At the HSE06 + SOC level, electrons in CaPtGe2 in Immm shows a 600 K Seebeck coefficient when doped to 1e+18 carriers per cubic centimeter of -7 uV/K, a 600 K Seebeck coefficient when doped to 1e+19 carriers per cubic centimeter of -7 uV/K, a 600 K Seebeck coefficient when doped to 1e+20 carriers per cubic centimeter of -7 uV/K and a 600 K Seebeck coefficient when doped to 1e+21 carriers per cubic centimeter of -3 uV/K. At the r²SCAN + SOC level, tetragonal Co₄Fe₃Ir in P4/mmm shows an orbital magnetic moment of cobalt with spins along c of 0.056 Bohr magnetons, an orbital magnetic moment of iridium with spins along c of 0.181 Bohr magnetons, an orbital magnetic moment of cobalt with spins along [110] of 0.065 Bohr magnetons and an orbital magnetic moment of iridium with spins along [110] of 0.188 Bohr magnetons. According to r²SCAN+rVV10 with HSE06 band edges, H vacancy in C6H5Cu2N5 in P21/c (site 4e at 0.15 0.18 0.44) has a (+/−) level relative to the valence band maximum of 1.40 eV and a (+/−) level's depth below the conduction band minimum of 1.61 eV. At the r²SCAN+rVV10 level, orthorhombic La₄P₂Sn in Cmcm shows a minimum lanthanum–phosphorus bond distance d_min of 2.89 Å and a minimum lanthanum–tin bond distance d_min of 3.21 Å. At the r2SCAN meta-GGA level, orthorhombic AuBi₃O₆ in Cmc2₁ shows an EFG tensor eigenvalue Vzz for Au of 19.2 ×10²¹ V/m², an Au-site field-gradient asymmetry parameter of 0.28, an Au quadrupolar coupling magnitude of 254 MHz and a highest NQR transition frequency for Au of 129 MHz. At the r²SCAN+rVV10 level, hexagonal AuBi₂Sn₃Sr₃ in P6̄2m shows an Au quadrupolar coupling magnitude of 64.0 MHz and a highest NQR transition frequency for Au of 32.0 MHz. At the r2SCAN meta-GGA level, CoNi8Ir2 in C2/m shows an Ir quadrupolar coupling magnitude of 51.2 MHz and a highest NQR transition frequency for Ir of 29.0 MHz. According to r²SCAN + SOC, 1T-SSeV in P3m1 has an orbital magnetic moment of selenium with spins along c of 0.005 Bohr magnetons and an orbital moment of Se for a-axis magnetisation of 0.011 Bohr magnetons. At the r²SCAN + SOC level, triclinic Co₇FeNi₄ in P1̄ shows an iron orbital moment m_orb for the [−0.72 −0.58 1] spin direction of 0.054 Bohr magnetons and an iron orbital moment m_orb for the [−0.20 1 0.24] spin direction of 0.050 Bohr magnetons. According to r²SCAN with HSE06 band edges, interstitial N in GaAlN2 in Pmc21 (remark: further charges may be stable) has a (3+/2+) level relative to the valence band maximum of 0.29 eV and a (2+/+) level relative to the valence band maximum of 0.50 eV. At the r²SCAN with HSE06 band edges level, a Ti_Na center in orthorhombic CsNaO₃Ti in Cmcm shows a (2+/+) level's depth below the conduction band minimum of 1.13 eV. At the r2SCAN meta-GGA level, Li2SrSiO4 in P3121 (remark: signs depend on the cell's orientation) shows an ionic contribution to the electro-optic coefficient r41 of -0.03 pm/V and an ionic contribution to the electro-optic coefficient r11 of 0.11 pm/V. At the r2SCAN meta-GGA level, rhombohedral Ag₆Ba₁₂Ir in R3̄ shows an EFG tensor eigenvalue Vzz for Ir of -6.51 ×10²¹ V/m², an Ir-site field-gradient asymmetry parameter of 0.00, an Ir quadrupolar coupling magnitude of 129 MHz and a highest NQR transition frequency for Ir of 64.3 MHz. According to r2SCAN meta-GGA, Ir-193 Moessbauer spectrometry of tetragonal Cr₃Ir₄Rh in I4/mmm has a ΔEQ(Ir) of 1.04 mm/s, an EFG tensor eigenvalue Vzz for Ir of 6.48 ×10²¹ V/m² and an Ir-site field-gradient asymmetry parameter of 0.48. According to r²SCAN+rVV10, Fm-3m GeTe(110) on I-42d ZnGeAs2(101) has a dipole-induced potential shift at the interface of -0.18 eV. At the r²SCAN with HSE06 band edges level, Na on Cd's site in Na4CdU3N8 in R-3m (in equilibrium with the phases into which the crystal would decompose) shows a formation energy for EF in the middle of the band gap of -0.54 eV. At the r2SCAN meta-GGA level, tetragonal As₂IrRhSr in I4̄m2 shows an EFG tensor eigenvalue Vzz for Ir of 2.67 ×10²¹ V/m², an Ir-site field-gradient asymmetry parameter of 0.00, an Ir quadrupolar coupling magnitude of 52.7 MHz and a highest NQR transition frequency for Ir of 26.4 MHz. At the r2SCAN meta-GGA level, Cs4NaHg3F12 in Im-3m shows a Hg-site field-gradient asymmetry parameter of 0.00, a Hg quadrupolar coupling magnitude of 99.0 MHz and a highest NQR transition frequency for Hg of 49.5 MHz. At the r²SCAN+rVV10 level, C14H16CoO9 in P-1 shows an atomic volume of 8.5 A^3/atom. At the r²SCAN+U+rVV10 level, triclinic Cl₆Fe in P1̄ shows a conduction-band effective mass at 2° from [011̄] of 1.1 m_e and an electron effective mass at 2° from the a axis of 20 m_e. At the HSE06 + SOC level, 2H-molybdenum diselenide shows an intrinsic S at T = 600 K (DOS scattering model) of 556 uV/K. According to r²SCAN with HSE06 band edges, a Ni_Hf center in orthorhombic-I hafnium oxide (in the growth that favours it most) (remark: further charges may be stable) has a formation energy for EF in the middle of the band gap of 0.51 eV. According to r2SCAN meta-GGA, Au-197 Moessbauer spectrometry of rhombohedral Au₂Pd₇Sr₃ in R3̄m has a ΔEQ(Au) of -2.69 mm/s, an EFG tensor eigenvalue Vzz for Au of -25.4 ×10²¹ V/m² and an Au-site field-gradient asymmetry parameter of 0.00. At the r2SCAN meta-GGA level, monoclinic PtRh₃Zr₄ in Pm shows an EFG tensor eigenvalue Vzz for Pt of 16.1 ×10²¹ V/m² and a Pt-site field-gradient asymmetry parameter of 0.73.